Within DFT-r2SCAN, AgZn3InS5 in P1 (at 4 GPa) is found to have a calculated min. direct gap of 1.892 eV.
Within TPSS, SrRh2As2 in I4/mmm is found to have a formation energy per atom of -0.77 eV/atom.
Sr₂Ta₂O₇ in #12 was studied in DFT-PBEsol, where its formation energy per atom equals -3.03 eV/atom.
Within HSE06+D3, CdAt₂ in #166 is found to have a calculated min. direct gap of 2.377 eV.
PtAg3 in Pm-3m (at 2 GPa) was studied in DFT (LDA), where its lowest Γ-point phonon frequency excluding acoustic modes (imaginary reported as negative) equals 124.6 cm^-1.
Within OFR2, LiScS₂ in #164 is found to have an average volume per atom of 17.6 Å³/atom.
Within HISS, Cd₃ZnS₃Te in #6 is found to have an average volume per atom of 25.8 Å³/atom.
Within mBEEF, YCuOTe in P4/nmm (at 5 GPa) is found to have an average volume per atom of 17.6 Å³/atom.
Au₃InSb₂ in #139 was studied in SG4, where its average volume per atom equals 22.4 Å³/atom.
Within r2SCAN+rVV10, Sc₂Te₂S in #166 (remark: doubtful: it includes the strain energy of another functional's geometry) is found to have a formation energy per atom of -1.63 eV/atom.
Ag₂HgSnS₃Se in #8 (uniaxial [010] strain of +2%, laterally clamped) was studied in DFT-r2SCAN, where its lowest Γ-point phonon frequency excluding acoustic modes (imaginary reported as negative) equals 21.06 cm^-1.
Within DFT-r2SCAN, Pb₄SbSe₂Br in #139 is found to have an average volume per atom of 31.6 Å³/atom.